Computed values

low-density amorphous structure of InGaZnO4 at 5.24 grams per cubic centimetre, Zn atom (neighbours O at 1.89, 1.95, 1.95 and 2.27 Å; nearest metal Ga at 2.85 Å), no defects, quench #7 by DFT-r2SCAN (remark: not checked against measurements; a learned potential made the glass) => initial-state Zn 1s core-level binding energy shift relative to the Zn average in the defect-free film 0.68 eV